rhombohedral Zn4Mg3S5Se2 [R3m]
functional: MACE-MPA-0 (machine-learned potential)
remark: without LO-TO splitting
highest phonon wavenumber at q = 0 (without LO–TO splitting): 358 cm-1

orthorhombic Co3PtSi8 [Cmmm]
functional: PBEsol
V/N: 13.2 Å^3/atom

tetragonal Pd3RuGe2Si2 [P4mm], -0.75% biaxial strain in the (001) plane
functional: r2SCAN
total magnetic moment per atom: 0.07 Bohr magnetons per atom

monoclinic LuZn2SbO6 [C2/m]
functional: PBEsol
remark: doubtful
hole conductivity effective mass (directional harmonic mean): 1.143 m₀

Zr2OsCo [R-3m], +3% biaxial strain in the (110) plane, other dimensions held
functional: HSE06
remark: not the ground state
electronic DOS in a window of about ±0.4 eV centered on the Fermi energy: 0.421 states/eV per atom
largest on-site spin moment: 1.925 μB
E(ε) − E(0): 36.16 meV per atom
half-trace of the in-plane stress tensor (compression negative): 10.38 GPa

Cd2Ta3O8 [C2/m]
functional: HSE06
electronic DOS in a window of about ±0.4 eV centered on the Fermi energy: 0.211 states/eV per atom

orthorhombic Al6CoFeCr4 [Amm2]
functional: PBEsol
remark: not the ground state
total magnetic moment per atom: 0.93 Bohr magnetons per atom

orthorhombic Zn3Hg2MgTe6 [Pmm2], at 4 GPa
functional: HSE06
V/N: 29.4 Å^3/atom

monoclinic PtHf3S2Se6 [P2/m], +1% uniaxial strain along [010], other dimensions held
functional: r2SCAN50
calculated E_g (direct): 3.209 eV

rhombohedral In6PAs5 [R3]
functional: PBEsol
E_f: -0.19 eV/atom

rhombohedral AlCuAg2Sc4 [R-3m]
functional: PBEsol
remark: without LO-TO splitting
highest phonon wavenumber at q = 0 (without LO–TO splitting): 283 cm-1

tetragonal Ga2B3N3P2 [I-4m2], at 3 GPa
functional: PBEsol
lattice parameter a: 2.871 Å
c-axis lattice parameter: 23.90 Å
crystal density: 4.652 g/cm3
average nearest-neighbor distance ⟨d_NN⟩: 1.770 Å
smallest first-neighbour distance of boron: 1.649 Å
longest center-to-vertex distance in the B coordination polyhedron: 1.862 Å